DFT results

Q: What does r²SCAN give for As7Ge4InRb2 (space group Cm)?
A: The K0 is 20 GPa.

Q: What does r2SCAN, Reuss's bound at 300 K give for Hf4GaC3 (space group P63/mmc)?
A: The r2SCAN Reuss-averaged bulk modulus at 300 K is 175.9 GPa.

Experiment gives Co21Ge2B6 (Fm-3m) a saturation moment per atom of 0.406 μB (tau (Cr23C6 type), per Co atom, extrapolated to 0 K and infinite field).
Task: estimate the GGA-PBEsol result for Co21Ge2B6 (space group Fm-3m).
Answer: max. atomic moment 1.65 μB, saturation magnetization 0.80 T, spin polarization ratio at the Fermi energy (absolute value) 55 % and E(lowest non-FM order) − E(FM) 14 meV per magnetic atom

Q: What does HSE give for lanthanum beryllate (La2Be2O5) (space group C2/c)?
A: The mean atomic volume is 11.3 A^3/atom.

Q: What does r2SCAN+rVV10 give for the (2-10) surface of Cu13Si2 (space group P-1)?
A: The WF is 4.97 eV.

Task: estimate the r2SCAN+rVV10 result for the (11-20) HgSeTeZn surface (space group R3m).
Answer: γ_surf 0.37 J m-2

Q: What does HSE06, on the structure from r2SCAN+U give for AgFeMo2O8 (space group P2/c)?
A: The optical dielectric constant is 5.57.

Task: estimate the r2SCAN+D4 result for silicon monosulfide (SiS) (space group Cmc21).
Answer: shear modulus 21 GPa and E-modulus 52 GPa

Task: estimate the r²SCAN result for Ni5P2Sr (space group Immm) (remark: the magnetic order is undecided).
Answer: max. atomic moment 0.13 μB, saturation magnetization 0.05 T, spin polarization ratio at the Fermi energy (absolute value) 13 % and E(lowest non-FM order) − E(FM) 0.0 meV per magnetic atom

Q: What does PBEsol, from the optical spectrum give for PrSbTe (space group P4/nmm) (wavelength: 555, thickness: 200)?
A: The plasma frequency of the conduction electrons is 4.47 eV.

Task: estimate the a fit to the RPA's screening (on r2SCAN's bands) result for Mg3Nb6O11 (space group P-3m1).
Answer: inverse screening length 1.41 Å⁻¹

Q: What does r2SCAN+DMFT at 600 K with a fixed double counting, paramagnetic, with an assumed rate for phonons give for Fe3Ho2Mg (space group R-3m)?
A: The ρ_DMFT(600 K) is 107 μΩ cm.

Task: estimate the r²SCAN result for the (0001) SeY2 surface (space group R-3m).
Answer: γ_surf 0.96 J m-2

Q: What does r²SCAN give for the (211) B2 osmium monosilicide surface?
A: The WF is 4.99 eV.

Task: estimate the a photodiode's simulation (drift-diffusion, with HSE06's gap and AMSET on r2SCAN's bands) result for LaSeI (space group R-3m).
Answer: PD bandwidth 0.21 GHz, product of 3 dB bandwidth and QE 0.21 GHz, J_sat 11.3 A/cm² and quantum efficiency under 193 nm illumination 100 %

Task: estimate the r²SCAN result for the (120) beta-lithium orthovanadate surface.
Answer: γ_surf 0.56 J m-2

Q: What does r2SCAN+rVV10 give for the (111) surface of CaBiO3 (space group P21/c)?
A: The γ_surf is 0.99 J m-2.

Q: What does Boltzmann equation in r2SCAN+rVV10 give for GaSn2Sb (space group I-42d)?
A: The relative coherence contribution to the lattice thermal conductivity at 300 K (dispersion-corrected r2SCAN) is 1.23 % and the mean fractional phonon linewidth ⟨Γ/ω⟩ at T = 300 K from vdW-corrected r²SCAN is 0.9 %.

Q: What does r²SCAN give for the (113) surface of Ru2Ge3 (space group P-4c2) (remark: may be polar)?
A: The γ_surf is 1.80 J m-2.

Q: What does r2SCAN+rVV10 give for the (010) CaSb2Sr2 surface (space group Ibam)?
A: The VBM depth below vacuum is 3.98 eV.

Q: What does an optimally tuned hybrid (PBE-based) give for F5GaMg (space group C2/c)?
A: The tuned short-range Hartree–Fock exchange fraction is 45.3 % and the second central moment of the Wannier function used in the tuning procedure is 0.57 Å².

Task: estimate the r2SCAN+rVV10 result for the (010) CsHgNdTe3 surface (space group Cmcm) (remark: 4f levels left out).
Answer: VBM depth below vacuum 3.14 eV

Q: What does r2SCAN+U give for Cu5Ge4Na2O14 (space group P-1)?
A: The magnetization M is 0.00 μ_B/atom.

Task: estimate the r²SCAN result for the (310) columbite magnesium niobate surface.
Answer: γ_surf 1.20 J m-2

Task: estimate the r²SCAN result for LaRu2Si2 (space group I4/mmm).
Answer: formation energy from the elements -0.94 eV/atom

Task: estimate the r²SCAN result for O12Sr4TiZr3 (space group P4/mmm).
Answer: shear modulus 102 GPa and E-modulus 254 GPa

Task: estimate the r2SCAN+rVV10 result for AsCu3Se4 (space group Pmn21).
Answer: magnetization M 0.00 μ_B/atom

Q: What does Boltzmann equation in r2SCAN+U give for RaSrCu2O4 (space group P4/mmm)?
A: The wave-like tunneling fraction of the lattice thermal conductivity at 300 K from the Boltzmann transport equation with r2SCAN+U is 5.34 % and the mean relative phonon linewidth at 300 K (BTE, r2SCAN+U) is 3.17 %.

Task: estimate the r2SCAN, with HSE06's ε∞ result for NiO4Sb2 (space group P42/mbc).
Answer: static εr 9.7

Task: estimate the r2SCAN+rVV10 result for the (11-20) InS3Sc surface (space group R3c).
Answer: γ_surf 0.81 J m-2

Q: What does r2SCAN+rVV10 give for the (0001) AsCa2I surface (space group R-3m)?
A: The γ_surf is 0.45 J m-2.

Q: What does r²SCAN give for SnWO4 (space group Pnna) (temperature: 900, carriers: electrons, doping: 19)?
A: The AMSET n-type PF_best/PF_worst at 900 K and the optimal doping for the best axis is 48.2, the maximum n-type thermoelectric figure of merit at 900 K for an assumed κL is 0.24, the conduction-band deformation potential is 3.9 eV, the optical dielectric constant (AMSET input) is 6.4, the effective polar phonon energy is 54 meV and the AMSET input longitudinal modulus is 140 GPa.